{"formula": "Pt5AgZn4", "sg": "P4/mmm, tetragonal", "case": "neutral antisite silver on the platinum sublattice (AgPt) (site 3 of 3), 40 atoms/cell", "xc": "PBEsol", "DOS within ~0.4 eV of EF [states/eV per atom]": 0.254}
{"formula": "SrCaAl4O8", "sg": "Imm2", "case": "N substituting for O (site 1 of 3), 1 in 24", "xc": "PBEsol", "energy of substitution [eV]": 5.50}
{"formula": "VB3", "sg": "R-3m", "case": "(11-20) surface, 7.3 Å film", "xc": "HSEsol", "DOS within ~0.2 eV of EF [states/eV per atom]": 0.204}
{"formula": "GaAl3N4", "sg": "Cc", "case": "neutral Al vacancy (site 2 of 3), 32-atom cell, from the pure elements", "xc": "PBEsol", "remark": "doubtful: the cell isn't fully relaxed", "energy of formation [eV]": 9.21}